DFT results

amorphous Ge<sub>23</sub>Sb<sub>18</sub>Te<sub>48</sub>Se<sub>11</sub> (at.%) was studied in r2SCAN+rVV10 (remark: a learned potential made the glass), where its density equals 5.476 g/cc, its Young's modulus E equals 20.8 GPa, its average CN equals 2.75, its mean nearest-neighbour bond distance equals 2.730 Å and its formation energy per atom (E<sub>form</sub>) equals -0.00579 eV per atom. amorphous (Al<sub>2</sub>O<sub>3</sub>)<sub>0.451</sub>(ZrO<sub>2</sub>)<sub>0.301</sub>(PbO)<sub>0.195</sub>(Ta<sub>2</sub>O<sub>5</sub>)<sub>0.053</sub> was studied in r2SCAN+rVV10 (remark: a learned potential made the glass), where its density equals 4.923 g/cc, its Young's modulus E equals 105 GPa, its ⟨CN_cation⟩ equals 5.01, its mean nearest-neighbour bond distance equals 1.994 Å and its formation energy per atom (E<sub>form</sub>) equals -3.10 eV per atom. Within r2SCAN+rVV10, amorphous (Al<sub>2</sub>O<sub>3</sub>)<sub>0.283</sub>(GeO<sub>2</sub>)<sub>0.553</sub>(SiO<sub>2</sub>)<sub>0.132</sub>(Ga<sub>2</sub>O<sub>3</sub>)<sub>0.033</sub> (remark: a learned potential made the glass) is found to have a density of 3.591 g/cc, a Young's modulus E of 89.0 GPa, a ⟨CN_cation⟩ of 4.32, a mean nearest-neighbour bond distance of 1.776 Å and a formation energy per atom (E<sub>form</sub>) of -2.43 eV per atom. amorphous Ga<sub>20</sub>Te<sub>80</sub> (at.%) was studied in r2SCAN+rVV10 (remark: a learned potential made the glass), where its density equals 5.526 g/cc, its Young's modulus E equals 22.3 GPa, its average CN equals 2.76, its mean nearest-neighbour bond distance equals 2.735 Å and its formation energy per atom (E<sub>form</sub>) equals -0.0898 eV per atom. amorphous Ge<sub>30</sub>Se<sub>70</sub> (at.%) was studied in r2SCAN+rVV10 (remark: a learned potential made the glass), where its density equals 4.052 g/cc, its Young's modulus E equals 14.1 GPa, its average CN equals 2.61, its mean nearest-neighbour bond distance equals 2.377 Å and its formation energy per atom (E<sub>form</sub>) equals -0.183 eV per atom. Within r2SCAN+rVV10, amorphous As<sub>30</sub>S<sub>70</sub> (at.%) (remark: a learned potential made the glass) is found to have a density of 2.779 g/cc, a Young's modulus E of 12.1 GPa, an average CN of 2.29, a mean nearest-neighbour bond distance of 2.232 Å and a formation energy per atom (E<sub>form</sub>) of -0.0236 eV per atom. amorphous Sb34Ge31Te35 was studied in r2SCAN+rVV10 (remark: a learned potential made the glass), where its density equals 5.766 g/cc, its Young's modulus E equals 32.1 GPa, its average CN equals 3.04, its mean nearest-neighbour bond distance equals 2.740 Å and its formation energy per atom (E<sub>form</sub>) equals 0.0832 eV per atom. Within r2SCAN, amorphous Ni<sub>59</sub>Zr<sub>32</sub>N<sub>9</sub> (at.%) (remark: a learned potential made the glass) is found to have a density of 7.841 g/cc, an average CN of 11.1, a mean nearest-neighbour bond distance of 2.660 Å and a formation energy per atom (E<sub>form</sub>) of -0.488 eV per atom. Within r2SCAN, amorphous Co<sub>58</sub>Si<sub>7</sub>B<sub>35</sub> (at.%) (remark: a learned potential made the glass) is found to have a density of 7.490 g/cc, an average CN of 11.4, a mean nearest-neighbour bond distance of 2.309 Å and a formation energy per atom (E<sub>form</sub>) of -0.0692 eV per atom. amorphous (SiO<sub>2</sub>)<sub>0.578</sub>(B<sub>2</sub>O<sub>3</sub>)<sub>0.108</sub>(ZnO)<sub>0.217</sub>(K<sub>2</sub>O)<sub>0.096</sub> was studied in r2SCAN+rVV10 (remark: a learned potential made the glass), where its density equals 2.519 g/cc, its Young's modulus E equals 39.5 GPa, its ⟨CN_cation⟩ equals 4.30, its mean nearest-neighbour bond distance equals 1.992 Å and its formation energy per atom (E<sub>form</sub>) equals -2.61 eV per atom. amorphous Si<sub>0.7</sub>Al<sub>0.3</sub>O<sub>1.126</sub>N<sub>0.483</sub> was studied in r2SCAN+rVV10 (remark: a learned potential made the glass), where its density equals 2.748 g/cc, its Young's modulus E equals 136 GPa, its ⟨CN_cation⟩ equals 4.08, its mean nearest-neighbour bond distance equals 1.713 Å and its formation energy per atom (E<sub>form</sub>) equals -2.37 eV per atom. Within a learned potential, amorphous Si<sub>0.49</sub>Ta<sub>0.45</sub>Y<sub>0.06</sub>O<sub>2.003</sub>N<sub>0.128</sub> is found to have a density of 4.693 g/cc, an atomic number density of 65.85 atoms/nm³ and a ⟨CN_cation⟩ of 4.726. amorphous Hf64Y36 oxide was studied in r2SCAN+rVV10 (remark: a learned potential made the glass), where its density equals 7.975 g/cc, its Young's modulus E equals 142 GPa, its ⟨CN_cation⟩ equals 6.41, its mean nearest-neighbour bond distance equals 2.185 Å and its formation energy per atom (E<sub>form</sub>) equals -3.80 eV per atom. amorphous (ZrO<sub>2</sub>)<sub>0.81</sub>(HfO<sub>2</sub>)<sub>0.12</sub>(MgO)<sub>0.07</sub> was studied in r2SCAN+rVV10 (remark: a learned potential made the glass), where its density equals 5.912 g/cc, its Young's modulus E equals 140 GPa, its ⟨CN_cation⟩ equals 6.49, its mean nearest-neighbour bond distance equals 2.129 Å and its formation energy per atom (E<sub>form</sub>) equals -3.63 eV per atom. amorphous Co<sub>45</sub>Fe<sub>35</sub>Al<sub>10</sub>B<sub>10</sub> (at.%) was studied in r2SCAN (remark: a learned potential made the glass), where its density equals 7.497 g/cc, its average CN equals 12.3, its mean nearest-neighbour bond distance equals 2.505 Å and its formation energy per atom (E<sub>form</sub>) equals -0.0172 eV per atom. Within r2SCAN+rVV10, amorphous (ZnO)<sub>0.75</sub>(HfO<sub>2</sub>)<sub>0.14</sub>(SnO<sub>2</sub>)<sub>0.11</sub> (remark: a learned potential made the glass) is found to have a density of 6.554 g/cc, a Young's modulus E of 109 GPa, a ⟨CN_cation⟩ of 4.72, a mean nearest-neighbour bond distance of 2.021 Å and a formation energy per atom (E<sub>form</sub>) of -1.99 eV per atom. Within r2SCAN+rVV10, amorphous Ge43Te57 (remark: a learned potential made the glass) is found to have a density of 5.480 g/cc, a Young's modulus E of 26.7 GPa, an average CN of 2.89, a mean nearest-neighbour bond distance of 2.710 Å and a formation energy per atom (E<sub>form</sub>) of 0.0610 eV per atom. Within r2SCAN, amorphous Co<sub>49</sub>Fe<sub>33</sub>Nb<sub>18</sub> (at.%) (remark: a learned potential made the glass) is found to have a density of 8.486 g/cc, an average CN of 12.7, a mean nearest-neighbour bond distance of 2.623 Å and a formation energy per atom (E<sub>form</sub>) of 0.0776 eV per atom. amorphous Ta60Hf40 oxide was studied in r2SCAN+rVV10 (remark: a learned potential made the glass), where its density equals 8.360 g/cc, its Young's modulus E equals 120 GPa, its ⟨CN_cation⟩ equals 6.02, its mean nearest-neighbour bond distance equals 2.028 Å and its formation energy per atom (E<sub>form</sub>) equals -3.28 eV per atom. amorphous Zr<sub>53</sub>Y<sub>25</sub>W<sub>22</sub> (at.%) was studied in r2SCAN (remark: a learned potential made the glass), where its density equals 7.730 g/cc, its average CN equals 12.2, its mean nearest-neighbour bond distance equals 3.215 Å and its formation energy per atom (E<sub>form</sub>) equals 0.254 eV per atom. amorphous In<sub>17</sub>As<sub>31</sub>Te<sub>29</sub>Se<sub>23</sub> (at.%) was studied in r2SCAN+rVV10 (remark: a learned potential made the glass), where its density equals 5.311 g/cc, its Young's modulus E equals 23.9 GPa, its average CN equals 2.96, its mean nearest-neighbour bond distance equals 2.663 Å and its formation energy per atom (E<sub>form</sub>) equals -0.143 eV per atom. Within r2SCAN+rVV10, amorphous Nb41Ti25Te34 oxide (remark: a learned potential made the glass) is found to have a density of 4.785 g/cc, a Young's modulus E of 67.2 GPa, a ⟨CN_cation⟩ of 5.10, a mean nearest-neighbour bond distance of 1.959 Å and a formation energy per atom (E<sub>form</sub>) of -2.38 eV per atom. amorphous (HfO<sub>2</sub>)<sub>0.621</sub>(TiO<sub>2</sub>)<sub>0.211</sub>(ZrO<sub>2</sub>)<sub>0.116</sub>(Al<sub>2</sub>O<sub>3</sub>)<sub>0.053</sub> was studied in r2SCAN+rVV10 (remark: a learned potential made the glass), where its density equals 7.672 g/cc, its Young's modulus E equals 147 GPa, its ⟨CN_cation⟩ equals 6.25, its mean nearest-neighbour bond distance equals 2.064 Å and its formation energy per atom (E<sub>form</sub>) equals -3.60 eV per atom. Within r2SCAN, amorphous Ni44B29Co27 (remark: a learned potential made the glass) is found to have a density of 8.062 g/cc, an average CN of 11.7, a mean nearest-neighbour bond distance of 2.342 Å and a formation energy per atom (E<sub>form</sub>) of -0.0643 eV per atom. Within r2SCAN+rVV10, amorphous Si<sub>0.61</sub>Y<sub>0.39</sub>O<sub>0.81</sub>N<sub>0.663</sub> (remark: a learned potential made the glass) is found to have a density of 3.872 g/cc, a Young's modulus E of 132 GPa, a ⟨CN_cation⟩ of 4.91, a mean nearest-neighbour bond distance of 2.029 Å and a formation energy per atom (E<sub>form</sub>) of -2.44 eV per atom. amorphous (HfO<sub>2</sub>)<sub>0.78</sub>(Al<sub>2</sub>O<sub>3</sub>)<sub>0.134</sub>(Sc<sub>2</sub>O<sub>3</sub>)<sub>0.085</sub> was studied in r2SCAN+rVV10 (remark: a learned potential made the glass), where its density equals 7.666 g/cc, its Young's modulus E equals 140 GPa, its ⟨CN_cation⟩ equals 5.96, its mean nearest-neighbour bond distance equals 2.059 Å and its formation energy per atom (E<sub>form</sub>) equals -3.63 eV per atom. Within r2SCAN+rVV10, amorphous (ZrO<sub>2</sub>)<sub>0.75</sub>(BaO)<sub>0.25</sub> (remark: a learned potential made the glass) is found to have a density of 5.400 g/cc, a Young's modulus E of 96.8 GPa, a ⟨CN_cation⟩ of 6.63, a mean nearest-neighbour bond distance of 2.321 Å and a formation energy per atom (E<sub>form</sub>) of -3.59 eV per atom. amorphous (HfO<sub>2</sub>)<sub>0.83</sub>(BaO)<sub>0.17</sub> was studied in r2SCAN+rVV10 (remark: a learned potential made the glass), where its density equals 8.568 g/cc, its Young's modulus E equals 116 GPa, its ⟨CN_cation⟩ equals 6.51, its mean nearest-neighbour bond distance equals 2.247 Å and its formation energy per atom (E<sub>form</sub>) equals -3.67 eV per atom. Within r2SCAN+rVV10, amorphous (In<sub>2</sub>O<sub>3</sub>)<sub>0.504</sub>(SiO<sub>2</sub>)<sub>0.316</sub>(ZnO)<sub>0.18</sub> (remark: a learned potential made the glass) is found to have a density of 5.849 g/cc, a Young's modulus E of 95.1 GPa, a ⟨CN_cation⟩ of 5.14, a mean nearest-neighbour bond distance of 2.052 Å and a formation energy per atom (E<sub>form</sub>) of -2.05 eV per atom. Within r2SCAN+rVV10, amorphous (SiO<sub>2</sub>)<sub>0.92</sub>(CaO)<sub>0.08</sub> (remark: a learned potential made the glass) is found to have a density of 2.381 g/cc, a Young's modulus E of 75.2 GPa, a ⟨CN_cation⟩ of 4.13, a mean nearest-neighbour bond distance of 1.705 Å and a formation energy per atom (E<sub>form</sub>) of -3.00 eV per atom. Within r2SCAN+rVV10, amorphous (SiO<sub>2</sub>)<sub>0.659</sub>(TiO<sub>2</sub>)<sub>0.259</sub>(Li<sub>2</sub>O)<sub>0.081</sub> (remark: a learned potential made the glass) is found to have a density of 2.583 g/cc, a Young's modulus E of 62.1 GPa, a ⟨CN_cation⟩ of 4.13, a mean nearest-neighbour bond distance of 1.740 Å and a formation energy per atom (E<sub>form</sub>) of -2.99 eV per atom. amorphous Ge43S40Te17 was studied in r2SCAN+rVV10 (remark: a learned potential made the glass), where its density equals 4.032 g/cc, its Young's modulus E equals 26.4 GPa, its average CN equals 2.84, its mean nearest-neighbour bond distance equals 2.405 Å and its formation energy per atom (E<sub>form</sub>) equals -0.136 eV per atom.